Relaxed structures from a DFT study of Mo(CO)6 adsorbed on Mo(111)

They can include metastable forms and reference structures, such as a clean host or a free molecule. Learned potentials proposed many of the starting structures, and made any amorphous part.

A slab (C6Mo109O6), relaxed in rev-vdW-DF2 with the first 54 atoms held:
121
Lattice="13.3588 0 0 -6.6794 11.5691 0 0 0 27.5" pbc="T T F"
Mo 0 2.571 6
Mo 4.453 2.571 6
Mo 8.906 2.571 6
Mo -2.226 6.427 6
Mo 2.227 6.427 6
Mo 6.679 6.427 6
Mo -4.453 10.284 6
Mo 0 10.284 6
Mo 4.453 10.284 6
Mo 2.227 1.286 6.909
Mo 6.679 1.286 6.909
Mo 11.132 1.286 6.909
Mo 0 5.142 6.909
Mo 4.453 5.142 6.909
Mo 8.906 5.142 6.909
Mo -2.226 8.998 6.909
Mo 2.226 8.998 6.909
Mo 6.679 8.998 6.909
Mo 0 0 7.818
Mo 4.453 0 7.818
Mo 8.906 0 7.818
Mo -2.227 3.856 7.818
Mo 2.226 3.856 7.818
Mo 6.679 3.856 7.818
Mo -4.453 7.713 7.818
Mo 0 7.713 7.818
Mo 4.453 7.713 7.818
Mo 0 2.571 8.727
Mo 4.453 2.571 8.727
Mo 8.906 2.571 8.727
Mo -2.226 6.427 8.727
Mo 2.227 6.427 8.727
Mo 6.679 6.427 8.727
Mo -4.453 10.284 8.727
Mo 0 10.284 8.727
Mo 4.453 10.284 8.727
Mo 2.227 1.286 9.636
Mo 6.679 1.286 9.636
Mo 11.132 1.286 9.636
Mo 0 5.142 9.636
Mo 4.453 5.142 9.636
Mo 8.906 5.142 9.636
Mo -2.226 8.998 9.636
Mo 2.226 8.998 9.636
Mo 6.679 8.998 9.636
Mo 0 0 10.545
Mo 4.453 0 10.545
Mo 8.906 0 10.545
Mo -2.227 3.856 10.545
Mo 2.226 3.856 10.545
Mo 6.679 3.856 10.545
Mo -4.453 7.713 10.545
Mo 0 7.713 10.545
Mo 4.453 7.713 10.545
Mo -0.011 2.566 11.472
Mo 4.45 2.572 11.463
Mo 8.91 2.562 11.469
Mo -2.225 6.423 11.455
Mo 2.231 6.426 11.465
Mo 6.682 6.428 11.458
Mo -4.463 10.283 11.464
Mo 0.004 10.293 11.459
Mo 4.451 10.285 11.499
Mo 2.235 9 12.347
Mo 2.212 1.294 12.396
Mo 6.682 1.293 12.388
Mo 11.116 1.279 12.392
Mo 4.451 5.144 12.399
Mo 8.91 5.135 12.387
Mo 0.005 5.15 12.397
Mo -2.226 8.997 12.37
Mo 6.672 8.984 12.376
Mo 4.442 0.012 13.29
Mo 11.131 3.849 13.302
Mo 2.219 3.857 13.307
Mo 6.685 3.855 13.295
Mo -4.441 7.7 13.283
Mo 0.015 7.725 13.251
Mo 4.46 7.716 13.294
Mo 2.233 11.553 13.323
Mo 6.644 11.556 13.324
Mo 0.005 2.589 14.236
Mo 4.45 2.569 14.247
Mo -2.183 6.429 14.238
Mo 2.228 6.436 14.236
Mo -4.453 10.313 14.202
Mo -0.014 10.308 14.166
Mo 8.891 2.554 14.262
Mo 6.658 6.416 14.254
Mo 4.446 10.266 14.371
Mo 2.189 1.277 15.033
Mo 6.65 1.297 15.025
Mo 4.443 5.112 15.02
Mo 8.916 5.14 15
Mo 0.003 5.186 15.031
Mo 2.204 8.939 15.025
Mo 6.795 8.906 15.034
Mo -2.224 9.001 14.976
Mo 11.101 1.361 15.095
Mo 4.439 0.011 15.739
Mo 6.7 3.866 15.75
Mo 13.316 0.023 15.817
Mo -2.232 3.941 15.765
Mo 2.211 3.862 15.754
Mo -4.359 7.663 15.753
Mo 4.429 7.643 15.912
Mo -0.063 7.853 15.856
Mo 2.079 11.494 15.992
C 5.269 9.588 16.409
C 1.305 9.673 16.869
C 10.452 0.241 17.033
O 6.506 9.818 16.973
O 11.582 0.874 17.158
O 0.244 9.132 17.422
Mo 3.413 9.624 17.657
C 3.485 7.656 18.152
O 3.446 6.592 18.647
C 4.739 10.256 19.058
C 2.219 9.584 19.288
O 5.476 10.63 19.859
O 1.581 9.497 20.243
